Calculations on a full inhibitor layer of phenol (bound by phenol → C6H5O* + H*, opening a bond of the surface) on a-Si3N4 slab terminated by NH2 (4.3 nm⁻²) and NH (4.3 nm⁻²) (grafting density 1.7 molecules/nm², 1.16 nm² simulation cell) with r2SCAN+rVV10 (remark: one patch of a glass that a learned potential made; sensitive to the site; the slab has a lower form) yield a diameter of the widest opening once the most weakly held molecule is removed of 8.1 Å, a fraction of the surface covered by the molecules' van der Waals spheres of 0.52, a diameter of the widest opening of 4.8 Å and a mean height of the molecules' top atoms above the surface of 4.6 Å. Calculations on a full inhibitor layer of hexanethiol (bound by HexSH → C6H13S* + ½ H2) on clean W(110) surface (grafting density 6.1 molecules/nm², 1.48 nm² simulation cell) with r2SCAN+rVV10 yield a diameter of the widest opening once the most weakly held molecule is removed of 3.1 Å, a fraction of the surface covered by the molecules' van der Waals spheres of 0.99, a diameter of the widest opening of 0.3 Å and a mean height of the molecules' top atoms above the surface of 10.6 Å. With r2SCAN+rVV10, we obtain for a full inhibitor layer of butyl(dimethylamino)dimethylsilane (bound by SiMe2(nBu)(NMe2) + H* → SiC6H15* + C2H7N) on amorphous Al2O3 with 7.2 OH per nm² (1.11 nm² cell, 2.7 molecules per nm²) (remark: one patch of a glass that a learned potential made; the slab has a lower form) a diameter of the widest opening once the most weakly held molecule is removed of 3.7 Å, a fraction of the surface covered by the molecules' van der Waals spheres of 0.95, a diameter of the widest opening of 0.9 Å and a mean height of the molecules' top atoms above the surface of 5.5 Å. Calculations on a full inhibitor layer of 3-hexyne (bound by hexyne → C6H9* + ½ H2) on bare Ru(0001) (1.57 nm² cell, 3.2 molecules per nm²) with r2SCAN+rVV10 yield a diameter of the widest opening once the most weakly held molecule is removed of 1.8 Å, a fraction of the surface covered by the molecules' van der Waals spheres of 0.94, a diameter of the widest opening of 0.9 Å and a mean height of the molecules' top atoms above the surface of 4.8 Å.